Computed values

Q: What does GLLB-SC give for ordered In₀.₅Sc₀.₅N in P3m1 ((0001) biaxial strain, ε = +2%)?
A: The computed min. direct gap is 2.539 eV.

Task: estimate the DFT-LDA result for As1 Cl1 Ti1 in P3m1 ((0001) biaxial strain, ε = -1%).
Answer: volume per atom 19.2 Å³/atom

Q: What does DFT (PBE) give for NaCrMn3O8 in P-1?
A: The largest single-site spin moment (m_max) is 2.908 μB.

Task: estimate the HSE06@PBE result for a nanosheet of Ga1 In2 Se3 (uniaxially strained by +0.5% along a shortest lattice vector).
Answer: computed min. direct gap 2.506 eV

Task: estimate the PBE+D3(BJ) result for B2NSb in Amm2.
Answer: enthalpy of formation 0.60 eV/atom

Q: What does DFT (PBE) give for Al2 Co1 Mo1 in P4/mmm?
A: The density of states N(E) averaged over approximately E_F ± 0.2 eV is 0.635 states/eV per atom and the mean Fermi velocity ⟨v_F⟩ is 3.821 10⁵ m/s.

Q: What does PW91 give for WC-type CrC ((0001) biaxial strain, ε = -2%)?
A: The volume per atom is 8.1 Å³/atom.

Q: What does DFT-LDA give for C1 Cd2 Rb4 S2 in P4/mmm?
A: The density of states N(E) averaged over approximately E_F ± 0.2 eV is 0.650 states/eV per atom.

Q: What does PBE+D3(BJ) give for γ-P₃N₅ ((001) biaxial strain, ε = -1.2%)?
A: The hole effective mass (harmonic mean over directions) is 0.972 m₀.

Q: What does PBE+D3 give for wurtzite CuCl?
A: The lowest q = 0 optical phonon frequency ν_opt (minus sign if imaginary) is 36.57 cm-1.

Q: What does DFT (PBE) give for AgLiTaNbO6 in R3?
A: The density ρ is 6.724 g/cm^3, the mean nearest-neighbour (NN) spacing is 1.980 angstrom, the a is 5.430 angstrom, the lattice parameter c is 14.06 angstrom and the avg. NN distance at the Ag site (6 neighbors) is 2.550 angstrom.

Task: estimate the DFT-LDA result for a sheet of Sn4SSeTe2 (on the lattice of Ge4SSeTe2) (remark: doubtful).
Answer: WF 4.08 eV

Task: estimate the DFT (PBEsol) result for a nanosheet of Br1 Fe1 Ni1 P1 (in-plane uniaxial ε = +1.6%, ⊥ shortest lattice translation, other dimensions kept constant).
Answer: computed E_gap 0.00 eV

Q: What does DFT (PBEsol) give for InGaP2 in Cm (at 1.5 GPa)?
A: The hole effective mass (harmonic mean over directions) is 0.180 m₀.

Task: estimate the MACE-MPA-0 (machine-learned potential) result for ordered ScTa₀.₅Nb₀.₅O₄ in P2 (remark: without LO-TO splitting).
Answer: highest phonon wavenumber at q = 0 (without LO–TO splitting) 790 cm-1

Task: estimate the PET-OMat-S (machine-learned potential) result for rock-salt TiN ((001) biaxial strain, ε = +0.75%) (remark: without LO-TO splitting).
Answer: highest phonon wavenumber at q = 0 (without LO–TO splitting) 496 cm-1

Q: What does DFT (PBEsol) give for Be2 Nb1 Si2 Y1 in P3̄m1 ((0001) biaxial strain, ε = -1%)?
A: The a is 3.686 angstrom, the lattice parameter c is 7.367 angstrom, the density ρ is 4.905 g/cm^3, the mean nearest-neighbour (NN) spacing is 2.347 angstrom, the shortest bond length from Y to its first coordination sphere is 2.900 angstrom and the maximum distance from Y to its first-shell neighbors is 2.985 angstrom.

Task: estimate the DFT (PBE) result for Ag1 Cd1 Mg2 in Fm3̄m.
Answer: density of states N(E) averaged over approximately E_F ± 0.2 eV 0.270 states/eV per atom and mean Fermi velocity ⟨v_F⟩ 12.90 10⁵ m/s

Q: What does DFT (PBE) give for Cr2Si in P-3m1 (-1.6% biaxial strain in the (11-20) plane) (remark: doubtful)?
A: The volume per atom is 11.7 Å³/atom.

Task: estimate the PBE+D3(BJ) result for ordered GaTe₀.₂₅Se₀.₇₅ in P3m1 (-1.2% uniaxial strain parallel to [112̄0]).
Answer: strain averaged over the two transverse directions 0.261 %

Q: What does revPBE+D3(BJ) give for a nanosheet of In1 S1 Sb1 Te2?
A: The lowest q = 0 optical phonon frequency ν_opt (minus sign if imaginary) is 29.97 cm-1.

Task: estimate the LAK result for B3 N8 V3 in P6̄ (-4.5% uniaxial strain parallel to [11̄00]).
Answer: computed E_gap 0.39 eV

Task: estimate the DFT-LDA result for FeCo2Pt in Fm-3m.
Answer: computed E_gap 0.00 eV

Task: estimate the vdW-DF2 result for MnZn3 in P4/mmm.
Answer: density of states N(E) averaged over approximately E_F ± 0.4 eV 0.430 states/eV per atom and largest single-site spin moment (m_max) 3.021 μB
When MnZn3 (α) is measured, the ordered moment is 2.5 μB (for Mn, neutron diffraction).